{"compound": "2×1-reconstructed (100) face of germanium with each row consisting of identically oriented SH–Ge–Ge–H dimers", "system": "band of the S-H stretch of weakly hydrogen-bonded SH bonded to Ge (one mode per cell) at the reacting site before the step S-H* + HfCl4 → S-HfCl3* + HCl, A_cell = 1.3 nm²", "method": "rev-vdW-DF2", "remark": "not checked against measurements", "infrared intensity (per cell, field normal to the surface) [km/mol]": 0.1}
{"compound": "zinc-blende GaP", "space_group": "No. 216", "system": "Zr at the Ga position (Zr_Ga), charge -1, spin 1, about Td symmetry, nucleus: P with 3 Ga at 2.33 to 2.34 Å and 1 Zr at 2.51 Å, 2.51 Å from the atom with the most spin, mean of 4 alike", "method": "PBEsol on HSE06 geometries", "remark": "a mean over unlike nuclei or directions", "net spin on the atom (in its Voronoi cell) [electrons]": 0.064}